r2SCAN gives the (001) Cu3Al surface (Pmmn) (9.0 Å thick) a N(E) within ~0.2 eV of E_F of 0.299 states/eV per atom.
r²SCAN+D3(BJ) gives a 2D sheet of MoSeTe (P21/m) (number of layers: 3) a N(E) within ~0.2 eV of E_F of 0.303 states/eV per atom.
PBE predicts that the (010) Ta4WC5 surface (Immm) (4.4 Å thick) has a N(E) within ~0.2 eV of E_F of 0.418 states/eV per atom.
r2SCAN predicts that the (100) surface of CoCu2 (C2/m) (12.2 Å film) has a N(E) within ~0.2 eV of E_F of 0.612 states/eV per atom, a spin polarization P close to the Fermi level of -50.76 % and a maximum local spin moment of 1.940 Bohr magnetons.
PBEsol gives the (110) LuYOsAg surface (F-43m) (9.7 Å thick) a N(E) within ~0.2 eV of E_F of 0.649 states/eV per atom.
r²SCAN+D3(BJ) gives NbWS2Se2 (Cm) a N(E) within ~0.2 eV of E_F of 0.439 states/eV per atom.
PBEsol predicts that the (010) surface of Pt4InSb (C2/m) (4.0 Å film) has a N(E) within ~0.2 eV of E_F of 0.530 states/eV per atom.
RPBE gives β-NiAl a N(E) within ~0.2 eV of E_F of 0.411 states/eV per atom and a ⟨v_F⟩ of 7.377 10⁵ m/s.
PW91 predicts that the (001) ZrS surface (P4/nmm) (21.4 Å thick) has a N(E) within ~0.2 eV of E_F of 0.570 states/eV per atom.
r²SCAN+rVV10 gives the (11-20) InCu2Sb surface (P-6m2) (6.3 Å thick) a N(E) within ~0.2 eV of E_F of 0.515 states/eV per atom.
LDA predicts that the (10-11) hcp Re surface (P63/mmc) (10.5 Å thick) has a N(E) within ~0.2 eV of E_F of 0.968 states/eV per atom.
vdW-DF-C09 predicts that the (100) CaAg surface (Cmcm) (8.2 Å thick) has a N(E) within ~0.2 eV of E_F of 0.535 states/eV per atom.
PBEsol predicts that ThGeTe (I4/mmm) (remark: doubtful) has a N(E) within ~0.2 eV of E_F of 0.161 states/eV per atom.
r2SCAN predicts that the (10-10) ZrNiAl surface (P-62m) (17.9 Å thick) has a N(E) within ~0.2 eV of E_F of 0.573 states/eV per atom.
rSCAN gives bct Sn (I4/mmm) a N(E) within ~0.2 eV of E_F of 0.508 states/eV per atom and a ⟨v_F⟩ of 15.94 10⁵ m/s.
PBE gives Ta2NbC3 (P-3m1) a N(E) within ~0.2 eV of E_F of 0.316 states/eV per atom.
r2SCAN predicts that the (10-11) Ca2P surface (R-3m) (3.5 Å thick) has a N(E) within ~0.2 eV of E_F of 0.678 states/eV per atom.
PBE predicts that the (100) Ni2GeSi surface (P21) (4.7 Å thick) has a N(E) within ~0.2 eV of E_F of 0.414 states/eV per atom.
PBEsol predicts that the (110) TiVC2 surface (P4/mmm) (4.2 Å thick) has a N(E) within ~0.2 eV of E_F of 0.428 states/eV per atom.
r2SCAN predicts that the (100) WP2 surface (C2/m) (11.2 Å thick) has a N(E) within ~0.2 eV of E_F of 0.431 states/eV per atom.
PBE predicts that the (110) surface of Li2PtGa (F-43m) (8.5 Å film) has a N(E) within ~0.2 eV of E_F of 0.377 states/eV per atom.
PW91 predicts that the (010) Ni2Cu3Al5 surface (Cm) (4.0 Å thick) has a N(E) within ~0.2 eV of E_F of 0.489 states/eV per atom.
LDA gives the (010) Li2VMoO4 surface (C2/m) (4.1 Å thick) a N(E) within ~0.2 eV of E_F of 0.336 states/eV per atom, a spin polarization P close to the Fermi level of 1.02 % and a maximum local spin moment of 0.492 Bohr magnetons.
PBE predicts that the (11-20) ZrTiInN surface (P-6m2) (6.4 Å thick) has a N(E) within ~0.2 eV of E_F of 0.643 states/eV per atom.
r2SCAN predicts that the (11-20) surface of IrCuAl4 (R-3m) (6.2 Å film) has a N(E) within ~0.2 eV of E_F of 0.490 states/eV per atom.
PBEsol gives the (110) L21 Ru2FeSn surface (6.5 Å thick) a N(E) within ~0.2 eV of E_F of 1.076 states/eV per atom, a spin polarization P close to the Fermi level of 10.35 % and a maximum local spin moment of 2.961 Bohr magnetons.
LDA gives the (001) surface of Ti2NbN3 (I4/mmm) (19.2 Å film) a N(E) within ~0.2 eV of E_F of 0.429 states/eV per atom.
PBE gives the (110) surface of TaNb3 (Fm-3m) (11.6 Å film) (remark: doubtful) a N(E) within ~0.2 eV of E_F of 1.308 states/eV per atom.
PBE gives the (100) β-Bi2Pd surface (6.7 Å thick) a N(E) within ~0.2 eV of E_F of 0.551 states/eV per atom.
LDA gives NbSTe (R3m) a N(E) within ~0.2 eV of E_F of 0.962 states/eV per atom and a ⟨v_F⟩ of 2.226 10⁵ m/s.
LDA predicts that a (110) slab of HfZrZn (t ≈ 9 Å, outermost Zn atoms replaced with Ag) has a N(E) within ~0.2 eV of E_F of 1.081 states/eV per atom.
PBEsol predicts that ZrTiSi2 (Pmn21) has a N(E) within ~0.2 eV of E_F of 0.308 states/eV per atom.